Calculations on a neutral indium vacancy (site 2 of 8) in In8Se7S (space group P3m1) (relative to the pure elements, supercell of 48 atoms) with r2SCAN+D3(BJ)-ATM (remark: doubtful: it includes the strain energy of another functional's geometry) yield a ΔE_f of 2.83 eV.

With PET-OMat-S (machine-learned potential), we obtain for a neutral palladium vacancy (site 1 of 2) in Hf-Fe-Pd compound HfFePd6 (space group P6_3/mmc) (relative to the pure elements, supercell of 32 atoms) a ΔE_f of 1.73 eV.

Calculations on a neutral Au-on-Ag antisite (site 1 of 2) in PdAuAg6 (space group P-6m2) (24-atom cell, from the pure elements) with MACE-MPA-0 (machine-learned potential) yield a ΔE_f of -0.10 eV.

Calculations on a neutral carbon vacancy (next to 6 Nb) in VNbCSn (space group P-3m1) (relative to the pure elements, supercell of 32 atoms) with r2SCAN meta-GGA (remark: doubtful) yield a ΔE_f of 2.04 eV.

Calculations on a neutral palladium vacancy in platinum palladium silicide PtPdSi (space group Pnma) (relative to the pure elements, supercell of 24 atoms) with r2SCAN meta-GGA yield a ΔE_f of 1.35 eV.

Calculations on a neutral magnesium vacancy in Mg-Sc-Au compound MgScAu2 (space group P6_3/mmc) (relative to the pure elements, supercell of 32 atoms) with r2SCAN meta-GGA yield a ΔE_f of 1.75 eV.

With r2SCAN meta-GGA, we obtain for a neutral Y vacancy (site 2 of 2) in Y3TaPt12 (space group P4/mmm) (32-atom cell, from the pure elements) a ΔE_f of 5.63 eV.

Calculations on a neutral sodium vacancy (site 2 of 2) in BeNa2GeSe4 (space group I-4) (relative to the pure elements, supercell of 32 atoms) with TM (remark: doubtful: it includes the strain energy of another functional's geometry) yield a ΔE_f of 3.09 eV.

With r2SCAN+SOC, we obtain for a neutral germanium-on-indium antisite defect in In2ZnGeO6 (space group C2/m) (relative to the pure elements, supercell of 40 atoms) a ΔE_f of 1.93 eV.

With DFT-LDA, we obtain for a neutral Te vacancy (site 3 of 3) in Ti2Mo2S5Te3 (space group P3m1) (36-atom cell, from the pure elements) (remark: doubtful: it includes the strain energy of another functional's geometry) a ΔE_f of 2.52 eV.

With PET-OMat-S (machine-learned potential), we obtain for a neutral Ge vacancy (site 1 of 4) in ScMn6GaGe5 (space group P-6m2) (39-atom cell, from the pure elements) a ΔE_f of 2.74 eV.

Calculations on a neutral arsenic vacancy in Al2In2P3As (space group Cmm2) (relative to the pure elements, supercell of 32 atoms) with DFT-LDA (remark: doubtful: it includes the strain energy of another functional's geometry) yield a ΔE_f of 3.43 eV.

Calculations on a neutral nickel-on-copper antisite defect in Co-Ni-Cu compound Co3Ni3Cu (space group P6_3/m) (relative to the pure elements, supercell of 28 atoms) with HSE06 hybrid DFT (remark: doubtful: it includes the strain energy of another functional's geometry) yield a ΔE_f of -0.71 eV.

With MACE-MPA-0+D3(BJ) (machine-learned potential), we obtain for a neutral nitrogen vacancy (site 1 of 7) in Al8N7P (space group Cm) (relative to the pure elements, supercell of 32 atoms) a ΔE_f of 5.43 eV.

Calculations on a neutral Cd vacancy (site 2 of 2) in MgCd3Te4 (space group I-42m) (32-atom cell, from the pure elements) with r2SCAN meta-GGA (remark: doubtful) yield a ΔE_f of 3.09 eV.

With DFT-LDA, we obtain for a neutral nitrogen vacancy (site 2 of 3) in In4N3As (space group P3m1) (relative to the pure elements, supercell of 32 atoms) (remark: doubtful: it includes the strain energy of another functional's geometry) a ΔE_f of 1.75 eV.

With r2SCAN meta-GGA, we obtain for a neutral gallium vacancy (site 1 of 2) in Ca-Y-Au-Ga compound CaYAu2Ga4 (space group Amm2) (relative to the pure elements, supercell of 32 atoms) a ΔE_f of 1.29 eV.

Calculations on a neutral aluminum-on-arsenic antisite defect in titanium aluminum arsenide Ti6AlAs2 (space group P31m) (relative to the pure elements, supercell of 27 atoms) with PET-OMAD-S (machine-learned potential) yield a ΔE_f of 2.28 eV.

Calculations on a neutral arsenic vacancy (site 1 of 3) in Al2In4P3As3 (space group R3) (relative to the pure elements, supercell of 24 atoms) with GGA-PBEsol (remark: doubtful) yield a ΔE_f of 1.82 eV.

Calculations on a neutral copper-on-calcium antisite defect (15-fold site) in Ca-Cu-Ga compound Ca3Cu8Ga3 (space group P-1) (relative to the pure elements, supercell of 28 atoms) with DFT-LDA (remark: doubtful: it includes the strain energy of another functional's geometry) yield a ΔE_f of 1.96 eV.

With r2SCAN meta-GGA, we obtain for a neutral oxygen interstitial defect in lanthanum silver silicide La2AgSi3 (space group P-6m2) (relative to the pure elements, supercell of 24 atoms) a ΔE_f of -3.85 eV.

Calculations on a neutral molybdenum vacancy in tantalum molybdenum silicide TaMo2Si6 (space group C222) (relative to the pure elements, supercell of 36 atoms) with r2SCAN meta-GGA yield a ΔE_f of 3.31 eV.

Calculations on a neutral P interstitial in Ga5AlP2As4 (space group P3m1) (36-atom cell, from the pure elements) with GGA-PBEsol yield a ΔE_f of 2.38 eV.

Calculations on a neutral cadmium vacancy (next to 4 Te) in ZnCd3S2Te2 (space group Pmm2) (relative to the pure elements, supercell of 32 atoms) with GGA-PBEsol yield a ΔE_f of 2.00 eV.

With GGA-PBEsol, we obtain for a neutral gallium vacancy (5-fold site) in Sr-Au-Ga-Al compound Sr2Au4Ga3Al (space group P-4m2) (relative to the pure elements, supercell of 30 atoms) a ΔE_f of 1.36 eV.

With MACE-MPA-0 (machine-learned potential), we obtain for a neutral aluminum-on-titanium antisite defect (6-fold site) in Al3Ti3Si2C4 (space group P-3m1) (relative to the pure elements, supercell of 48 atoms) a ΔE_f of 2.21 eV.

With HSE06 hybrid DFT, we obtain for a neutral silicon vacancy in trinickel silicide (space group I4/mmm) (32-atom cell, Ni-rich growth conditions) (remark: doubtful: it includes the strain energy of another functional's geometry) a ΔE_f of 2.01 eV.

Calculations on a neutral Al vacancy (site 4 of 5) in MoRuCoAl9 (space group P1) (36-atom cell, from the pure elements) with GGA-PBEsol yield a ΔE_f of 1.34 eV.

With SevenNet-l3i5 (machine-learned potential), we obtain for a neutral carbon interstitial defect in Hf5Ge3N (space group P6_3/mcm) (relative to the pure elements, supercell of 36 atoms) a ΔE_f of 1.35 eV.

With r2SCAN meta-GGA, we obtain for a neutral W-on-Ga antisite in WGa4 (space group Im-3m) (25-atom cell, W-rich) (remark: doubtful) a ΔE_f of 4.28 eV.

With r2SCAN meta-GGA, we obtain for a neutral Sn-on-S antisite (site 3 of 7) in Pb4Sn3S7 (space group Imm2) (28-atom cell, from the pure elements) a ΔE_f of 2.71 eV.

With r2SCAN meta-GGA, we obtain for a neutral aluminum vacancy in strontium gadolinium aluminum oxide SrGd2Al2O7 (space group I4/mmm) (relative to the pure elements, supercell of 48 atoms) (remark: doubtful: the cells may be in different spin or electronic states, so their differences needn't come from the stated change) a ΔE_f of 13.22 eV.